HfW2O8 (P213) / DD-r2SCANH with spin-orbit coupling / calculated VBM–CBM gap 6.92 eV